Simulation summary

Calculations on YZr2Co2NiSb3 (space group No. 156) with r2SCAN yield a formation energy of -0.82 eV/atom.

With r2SCANh, we obtain for NbVO4 (space group P2/c) an average volume per atom of 10.8 Å³/atom.

Calculations on Zn2SnSb2I2 (space group No. 115) with r2SCAN+rVV10 yield a crystallographic density Dx of 5.27 g cm⁻³, an E_compound − E_competing phases of 21 meV per atom and an E_coh per atom of 2.50 eV/atom.

With r2SCAN, we obtain for Ruddlesden–Popper Ba3Zr2O7 (001) an ionization energy of 4.04 eV.

With HSE06, we obtain for barium diselenide (space group No. 15) a calculated minimum direct band gap of 1.72 eV.

Calculations on RhGeTe (space group Pbca) with r2SCAN yield a lattice contribution to the thermal conductivity along a at room temperature (Boltzmann transport, r2SCAN functional) of 13.84 W/(m·K), a phonon thermal conductivity along b at room temperature from r²SCAN Boltzmann transport calculations of 11.59 W/(m·K), a lattice thermal conductivity κL in the c direction at room temperature from the phonon BTE with the r2SCAN functional of 9.19 W/(m·K), a phonon mean free path at 50% cumulative lattice thermal conductivity at room temperature (BTE, r2SCAN) of 66.5 nm, a direction-averaged phonon thermal conductivity of the isotopically pure crystal at room temperature from the Boltzmann transport equation with r2SCAN of 12.32 W/(m·K) and a four-phonon contribution to the total scattering rate of heat-carrying phonons at room temperature (BTE, r2SCAN) of 3.4 %.

With HSE06 (with r2SCAN's spin-orbit coupling added), we obtain for CuHgTeI (space group No. 51) (gap: HSE06, wavelength: 589, thickness: 30) a calculated band gap in the presence of spin-orbit coupling of 1.84 eV and a calculated lowest direct gap minus fundamental gap (SOC included) of 0.01 eV.

Calculations on BaCu2SnTe4 (space group No. 152) with r2SCAN+rVV10 yield a crystallographic density Dx of 5.81 g cm⁻³, an E_compound − E_competing phases of 37 meV per atom and an E_coh per atom of 3.61 eV/atom.

With PBEsol, we obtain for TiGe3 (space group No. 221) a formation energy of -0.05 eV/atom.

With r2SCAN+rVV10, we obtain for ThPbSb (space group No. 129) a crystallographic density Dx of 10.31 g cm⁻³, an E_compound − E_competing phases of 59 meV per atom, an E_coh per atom of 4.79 eV/atom and a DOS at EF of 0.63 per eV per atom.

Calculations on Li2CuAlSi2 (space group P-4m2) with r2SCAN yield a formation energy of -0.06 eV/atom.

Calculations on CsTmCoS3 (space group No. 63) with r2SCAN+rVV10 yield a crystallographic density Dx of 4.94 g cm⁻³ and an E_compound − E_competing phases of -15 meV per atom.